Relaxed structures from a DFT study of an N vacancy near the interface of Si3N4 on Si(111)

They can include metastable forms and reference structures, such as a clean host or a free molecule. Learned potentials proposed many of the starting structures, and made any amorphous part.

A periodic cell (H50N165Si344, charge -1), relaxed in HSE06:
559
Lattice="11.5491 13.3358 0 -11.5491 13.3358 0 -0.9832 0.6514 26.3475" pbc="T T T"
Si -4.114 6.503 0.448
Si -4.118 19.834 0.45
Si 1.61 3.386 0.496
Si -0.403 6.683 0.459
Si 1.608 16.734 0.49
Si -0.41 20.018 0.463
Si 3.612 6.923 0.562
Si 1.787 10.182 0.648
Si 3.608 20.256 0.566
Si -5.86 10.205 0.709
Si 5.691 10.205 0.712
Si 11.221 13.648 0.727
Si -0.324 13.66 0.711
Si -6.267 16.936 0.694
Si 5.284 16.935 0.693
Si 1.779 23.514 0.655
Si -8.061 13.522 0.776
Si 3.488 13.53 0.763
Si -2.226 10.233 0.922
Si -2.232 23.566 0.931
Si -2.204 3.387 0.992
Si -2.206 16.728 0.992
Si -4.053 13.526 1.127
Si 7.487 13.518 1.145
Si 1.645 5.684 1.181
Si -0.228 8.994 1.241
Si 1.639 19.025 1.191
Si -0.235 22.331 1.253
Si -4.071 8.847 1.383
Si 7.475 8.844 1.396
Si -7.866 9.097 1.454
Si 3.688 9.099 1.452
Si -9.976 12.392 1.495
Si -6.076 12.404 1.539
Si 1.576 12.399 1.481
Si 5.464 12.403 1.547
Si -6.105 19.096 1.524
Si 5.447 19.095 1.52
Si -2.219 5.664 1.587
Si -8.058 15.721 1.567
Si 3.488 15.725 1.562
Si -4.285 15.814 1.602
Si 7.265 15.81 1.602
Si -2.223 19.002 1.597
Si -0.225 2.409 1.714
Si -0.224 15.752 1.711
Si -2.111 12.425 1.784
Si 9.431 12.418 1.799
Si 1.671 5.677 3.664
Si -0.223 8.992 3.694
Si 1.665 19.018 3.674
Si -0.229 22.335 3.718
Si -4.102 8.967 3.785
Si 3.64 9.04 3.814
Si 7.45 8.967 3.8
Si 3.628 22.374 3.819
Si -2.197 5.699 3.924
Si -9.924 12.382 3.867
Si -6.064 12.398 3.882
Si 1.637 12.383 3.856
Si 5.488 12.397 3.89
Si -7.992 15.714 3.912
Si -4.162 15.748 3.939
Si 3.561 15.717 3.907
Si 7.388 15.744 3.94
Si -2.199 19.041 3.935
Si -6.038 19.074 3.889
Si 5.512 19.073 3.882
Si -0.246 2.37 4.023
Si -0.242 15.711 4.022
Si -2.119 12.383 4.066
Si 9.425 12.378 4.082
Si 1.695 7.89 4.529
Si 3.568 4.608 4.634
Si -2.149 7.935 4.61
Si -4.121 11.236 4.585
Si 7.425 11.232 4.61
Si -7.979 11.258 4.612
Si 3.579 11.256 4.618
Si 3.569 17.947 4.631
Si 1.683 21.226 4.554
Si -2.149 21.273 4.638
Si -0.231 4.617 4.65
Si -6.027 7.942 4.675
Si 5.527 7.942 4.687
Si -0.212 11.185 4.654
Si -9.879 14.581 4.743
Si -6.062 14.612 4.704
Si -2.216 14.633 4.742
Si 1.676 14.582 4.735
Si 5.488 14.612 4.709
Si 9.331 14.627 4.75
Si 7.419 17.949 4.71
Si -4.132 17.953 4.716
Si -0.234 17.957 4.664
Si -0.219 24.528 4.694
Si 1.693 7.882 6.924
Si -0.259 4.588 7.017
Si -6.043 7.932 7.028
Si -2.176 7.915 6.974
Si 5.517 7.931 7.043
Si -7.968 11.249 6.958
Si -0.23 11.224 6.987
Si 3.604 11.245 6.967
Si -4.135 11.255 6.957
Si 7.416 11.252 6.989
Si -7.964 17.914 7.021
Si -0.262 17.927 7.033
Si 3.586 17.919 7.016
Si 1.672 21.214 6.957
Si -2.175 21.251 7.006
Si -0.242 24.58 7.037
Si -9.878 14.588 7.088
Si -6.04 14.603 7.052
Si -2.212 14.604 7.09
Si 1.682 14.584 7.079
Si 5.513 14.604 7.061
Si 9.334 14.599 7.097
Si -4.113 17.935 7.06
Si 7.439 17.931 7.052
Si -2.196 10.146 7.695
Si 1.696 10.113 7.71
Si -2.199 23.481 7.745
Si 1.68 23.451 7.735
Si -4.118 6.819 7.788
Si -0.238 6.806 7.754
Si 3.603 6.785 7.806
Si -6.048 10.166 7.786
Si 5.514 10.154 7.833
Si -7.943 13.449 7.791
Si 3.614 13.445 7.798
Si -4.141 13.466 7.847
Si -0.261 13.46 7.78
Si 1.658 16.826 7.846
Si -0.256 20.132 7.818
Si 3.595 20.123 7.813
Si -4.114 20.154 7.819
Si -0.267 26.826 7.845
Si -2.192 3.479 7.865
Si 1.652 3.49 7.851
Si 7.407 13.466 7.874
Si -6.021 16.824 7.863
Si -2.199 16.821 7.878
Si 5.529 16.829 7.862
Si -2.201 10.137 10.018
Si 1.699 10.134 10.034
Si -4.146 6.796 10.136
Si -0.242 6.79 10.102
Si -6.052 10.162 10.145
Si -7.926 13.437 10.121
Si 3.637 13.429 10.131
Si -0.252 13.46 10.128
Si -2.202 23.473 10.076
Si 1.674 23.475 10.062
Si -2.209 3.451 10.244
Si 1.639 3.492 10.229
Si 3.621 6.749 10.175
Si 5.523 10.141 10.21
Si -11.812 13.524 10.216
Si -4.149 13.451 10.236
Si 1.649 16.828 10.219
Si 5.564 16.824 10.249
Si -4.137 20.123 10.174
Si -0.27 20.095 10.185
Si 3.601 20.086 10.184
Si 7.401 13.454 10.27
Si -5.987 16.814 10.25
Si -2.218 16.79 10.259
Si -0.25 9.048 10.711
Si -4.106 9.031 10.826
Si 3.569 8.985 10.847
Si -7.945 15.665 10.833
Si 3.613 15.662 10.827
Si 3.567 22.337 10.827
Si -0.262 22.366 10.771
Si -2.201 5.712 10.87
Si -2.18 12.323 10.852
Si 1.699 12.348 10.854
Si 9.373 12.336 10.903
Si -9.861 12.365 10.866
Si -4.078 22.342 10.931
Si 1.672 5.73 11.008
Si -0.276 15.664 10.982
Si -2.245 19.03 11.009
Si -0.283 2.416 11.124
Si -6.072 12.339 11.085
Si 5.479 12.328 11.125
Si -6.011 19.023 11.124
Si 5.536 19.038 11.116
Si 1.671 19.054 11.069
Si -4.111 15.64 11.161
Si 7.442 15.659 11.167
Si -0.271 9.054 13.001
Si -8.036 9.037 13.135
Si -4.148 9.041 13.144
Si -7.953 15.66 13.13
Si 3.619 15.669 13.123
Si -0.249 22.378 13.07
Si -2.217 5.777 13.19
Si 3.506 8.997 13.161
Si -2.188 12.271 13.173
Si 9.379 12.323 13.228
Si -9.871 12.427 13.197
Si 1.687 12.389 13.191
Si -0.303 15.66 13.345
Si -4.063 22.315 13.28
Si 1.746 5.786 13.396
Si -2.296 18.95 13.377
Si -6.136 12.31 13.511
Si 1.649 19.065 13.473
Si -0.303 2.55 13.561
Si 5.417 12.28 13.561
Si -4.113 15.596 13.634
Si 7.463 15.621 13.645
Si -5.98 19.007 13.572
Si 5.559 19.051 13.566
Si -2.178 8.019 13.868
Si -0.201 11.229 13.882
Si -0.191 24.586 13.91
Si 5.457 8.036 14.041
Si -6.102 8.079 14.01
Si -4.112 11.203 13.996
Si 7.47 11.194 14.05
Si 1.707 14.629 13.989
Si -9.887 14.674 14.027
Si -0.338 17.921 14.029
Si -2.061 21.209 13.996
Si 1.537 8.046 14.08
Si -7.944 17.792 14.079
Si 3.59 17.802 14.091
Si 1.604 21.388 14.08
Si -0.274 5.019 14.207
Si -8.12 11.136 14.151
Si 3.403 11.078 14.164
Si -2.057 14.318 14.239
Si -3.937 4.634 14.34
Si 9.527 14.388 14.309
Si -6.233 14.522 14.341
Si 5.326 14.523 14.348
Si -4.095 17.837 14.563
H -3.924 11.042 15.468
H 7.646 11.066 15.525
N -1.881 8.204 15.588
N -6.139 8.742 15.615
N 0.13 11.22 15.623
N 0.186 24.622 15.646
N 5.365 8.671 15.651
N -9.586 14.75 15.731
N 1.972 14.765 15.696
N -8.05 17.194 15.684
N 3.557 17.189 15.686
N -1.494 21.455 15.719
N -0.554 5.866 15.815
N 1.026 8.43 15.79
N 2.993 10.447 15.808
N -8.443 10.617 15.837
N -1.704 13.601 15.839
H -4.383 15.356 15.831
H 7.128 15.434 15.806
N 1.31 21.953 15.778
H -1.369 22.468 15.794
H -2.193 9.099 15.95
N 9.841 13.595 15.875
N -3.453 4.775 16.025
N -6.765 14.559 16.073
N 4.791 14.554 16.072
H -5.394 8.392 16.212
Si -0.43 7.612 16.309
H 6.109 8.348 16.264
Si 1.321 10.109 16.317
H 1.553 14.097 16.345
Si -8.212 15.557 16.306
Si 3.348 15.567 16.304
H -0.533 16.04 16.332
Si -0.75 18.352 16.298
Si 1.443 23.592 16.339
H -10.021 14.101 16.388
Si -1.839 5.005 16.642
Si -7.201 9.635 16.632
Si 4.29 9.574 16.644
N 0.59 19.336 16.558
Si 0.229 20.925 16.572
H -0.281 3.201 16.692
Si -0.584 12.413 16.653
Si -0.577 25.769 16.695
N -4.379 15.539 16.832
N 7.191 15.541 16.816
N -1.118 16.727 16.79
N -1.256 3.396 16.873
N -2.087 19.252 17.022
Si -4.513 17.254 17.097
Si -2.776 13.429 17.201
Si 8.755 13.368 17.215
N -4.492 13.025 17.285
N 7.042 12.996 17.293
Si 7.121 17.239 17.258
Si -7.56 17.72 17.268
Si 4.034 17.716 17.279
Si -2.115 20.917 17.336
Si -5.618 14.469 17.395
Si 5.949 14.47 17.386
H 3.203 7.65 17.528
H -3.364 7.918 17.539
N -5.946 17.936 17.489
N 5.649 17.894 17.497
H 3.308 21 17.482
H -3.442 21.491 17.474
H -8.014 12.441 17.601
H 3.524 12.432 17.58
H 2.081 18.971 17.567
H 1.975 5.453 17.672
N -6.291 10.599 17.713
N 5.213 10.577 17.683
N -1.869 11.986 17.692
N 0.666 13.067 17.705
H -2.626 18.688 17.675
N -1.872 25.254 17.679
N 3.629 8.528 17.809
N -10.892 13.096 17.767
N 3.696 21.89 17.782
N -8.298 16.196 17.886
N 3.26 16.193 17.885
N 2.917 5.523 18.035
N -0.707 8.169 18.038
N 0.982 10.417 18.014
N 2.999 18.871 18.034
N -0.589 21.548 18.016
N 1.036 23.794 18.043
N -1.991 5.83 18.148
Si -4.904 11.529 18.069
Si 6.619 11.486 18.07
H -11.235 13.929 18.236
H 0.36 13.923 18.157
Si -1.863 16.191 18.22
Si -1.892 2.711 18.299
Si -2.273 7.457 18.389
N 9.395 14.376 18.449
N -2.171 14.503 18.398
N -3.664 10.389 18.541
N -8.303 12.193 18.541
N 3.22 12.16 18.508
N -3.315 17.204 18.473
N -3.359 3.612 18.641
N 7.858 10.361 18.552
Si 1.557 11.949 18.703
Si -9.973 11.98 18.745
H -1.531 5.383 18.932
Si 0.088 9.353 19.034
N -6.423 14.771 19.019
N 5.137 14.769 19.018
H 0.106 17.018 19.137
Si 0.096 22.719 19.06
Si -2.311 24.555 19.15
H 0.151 3.525 19.176
Si -7.072 11.182 19.204
Si 4.448 11.156 19.184
Si -2.285 11.259 19.15
Si -7.096 8.412 19.302
Si 4.439 8.396 19.307
N -0.586 2.888 19.446
N -5.402 8.141 19.376
Si 3.769 15.899 19.447
N -0.594 16.334 19.396
N -5.444 21.476 19.365
N -5.631 12.085 19.515
N 5.878 12.065 19.5
H -4.205 14.456 19.548
Si -7.796 15.896 19.454
H 7.336 14.434 19.551
Si 3.07 5.586 19.746
Si -4.179 9.274 19.68
Si 3.096 18.937 19.724
Si -4.124 22.515 19.681
Si -2.827 14.068 19.915
H -9.911 15.059 19.94
H 1.601 15.26 19.915
N -3.059 7.795 19.992
N -1.195 10.181 20.004
Si 8.689 14.006 19.955
N -3.174 21.057 19.982
N -1.191 23.521 20.018
N 3.689 7.135 20.14
Si -3.77 17.599 20.084
N 3.719 20.493 20.145
Si -3.75 4.186 20.17
Si -5.962 13.603 20.184
Si 5.577 13.585 20.174
N -4.927 5.432 20.288
N 1.174 9.008 20.35
N -7.408 9.837 20.277
N 4.095 9.826 20.27
N 8.586 12.336 20.323
N -2.928 12.385 20.31
N -7.5 17.497 20.261
N 4.078 17.509 20.262
N -4.99 18.779 20.272
N 1.504 11.973 20.437
N 1.204 22.369 20.363
N 1.518 6.115 20.538
Si -4.708 7.032 20.469
N -10.03 11.995 20.473
N -9.106 15.314 20.505
N 2.436 15.33 20.491
N 1.55 19.467 20.537
Si -4.705 20.375 20.464
H -2.405 21.059 20.637
Si 2.198 7.698 20.828
H -2.451 7.893 20.81
Si 2.215 21.044 20.832
N -2.256 4.531 20.931
N -2.298 17.894 20.908
Si -1.174 3.159 21.013
Si -1.184 16.559 20.963
N -2.353 15.195 21.137
N -4.761 16.581 21.117
N 7.207 9.935 21.209
N -4.325 9.961 21.213
N 9.172 15.16 21.164
N 6.782 16.591 21.229
Si -6.039 17.752 21.192
Si 5.513 17.763 21.212
N -7.167 12.969 21.279
N 4.364 12.976 21.272
Si 1.365 10.493 21.364
Si 1.362 23.841 21.389
Si -8.768 12.52 21.638
Si 2.761 12.526 21.615
N -4.974 14.025 21.571
N 6.558 14.013 21.569
Si 7.736 11.529 21.707
Si -3.793 11.583 21.703
N 0.333 3.921 21.795
Si -1.329 10.116 21.779
N 0.311 17.281 21.768
Si -1.346 23.433 21.791
Si 0.663 5.582 21.907
Si -3.926 15.344 21.931
Si 0.652 18.938 21.881
Si -7.778 9.658 22.04
Si 3.764 9.665 22.031
Si 7.608 15.308 21.97
N -5.002 7.373 22.143
Si -9.466 15.298 22.218
Si 2.081 15.311 22.201
N -5.081 20.693 22.157
N 2.734 10.952 22.338
N 2.713 8.278 22.376
N -8.803 10.945 22.353
N 2.731 21.606 22.388
Si -2.113 5.044 22.522
N -0.84 6.217 22.525
Si -4.931 8.998 22.538
N 0.154 10.443 22.515
Si -2.135 18.404 22.497
N -0.848 19.565 22.513
Si -4.948 22.315 22.532
N 0.143 23.778 22.528
N -2.416 11.189 22.592
Si 5.489 13.149 22.572
Si -6.044 13.163 22.577
N -2.429 24.512 22.607
N -1.934 8.714 22.754
N -9.111 13.685 22.786
N 2.421 13.694 22.767
N -1.935 22.052 22.787
N -6.344 18.291 22.857
N 5.201 18.333 22.865
N -4.999 11.915 23.003
N 6.534 11.905 23.004
H 2.599 5.491 23.115
N -6.455 9.572 23.057
N 5.076 9.573 23.058
H 2.582 18.826 23.098
N -10.942 15.262 23.194
N 0.613 15.299 23.182
N 3.345 16.04 23.247
N -3.485 5.517 23.319
N 1.681 5.895 23.288
N -8.213 16.034 23.261
N -3.5 18.865 23.315
N 1.666 19.23 23.278
N -1.596 3.618 23.403
Si -5.081 6.123 23.381
N -1.601 16.994 23.402
Si -5.102 19.459 23.375
Si 0.101 3.529 23.492
Si 0.094 16.9 23.475
N -3.742 15.293 23.639
Si -1.068 7.488 23.65
N 7.811 15.249 23.669
Si -1.074 20.821 23.654
Si 1.968 7.554 23.771
Si -2.636 9.945 23.781
Si 1.962 20.885 23.775
Si -2.651 23.273 23.798
N -6.573 13.924 24.021
N 4.962 13.914 24.018
Si -8.24 14.425 24.04
Si 3.3 14.428 24.023
Si -7.145 17.192 24
Si 4.406 17.198 23.995
N 0.42 8.217 24.138
N -4.251 9.555 24.073
Si -5.591 10.675 24.062
Si 5.946 10.664 24.061
N 0.418 21.549 24.148
N -4.269 22.879 24.081
Si 0.192 9.953 24.171
Si 0.174 23.284 24.182
Si -5.176 14.889 24.549
Si -2.424 2.673 24.584
Si 6.358 14.868 24.56
Si -2.423 16.039 24.571
N -1.374 10.184 24.904
Si -10.956 15.053 24.901
Si 0.594 15.083 24.887
N -5.949 16.329 24.899
N 5.609 16.33 24.879
N -1.387 23.524 24.927
Si -3.19 5.707 24.999
H 3.891 8 24.962
H -9.529 11.185 24.965
H 2.032 11.189 24.961
Si -3.201 19.048 24.992
H 3.893 21.304 24.967
N -4.808 6.458 25.149
N -1.865 6.878 25.129
N -1.87 20.211 25.135
N 0.633 3.493 25.165
N 2.959 7.656 25.169
H -6.592 12.262 25.222
H 4.943 12.255 25.22
N 0.629 16.853 25.157
H -5.265 17.01 25.225
H 6.298 17.002 25.209
N -4.822 19.785 25.155
N 2.954 20.979 25.174
N 1.139 10.828 25.265
H -1.408 11.114 25.303
N -1.193 14.831 25.338
H -8.17 18.914 25.316
H 3.379 18.91 25.316
N 1.126 24.162 25.273
H -1.416 24.459 25.312
N -1.193 1.475 25.352
N -6.473 11.261 25.378
N 5.072 11.256 25.384
N -9.384 14.336 25.391
N 2.161 14.351 25.378
N -7.668 18.037 25.387
N 3.886 18.036 25.386
N -3.004 4.041 25.594
H -3.865 13.343 25.586
H 7.652 13.317 25.6
N -3.013 17.387 25.596
H -3.407 11.269 25.834
H 8.131 11.269 25.845
N -4.45 14.125 25.847
N 7.074 14.104 25.863
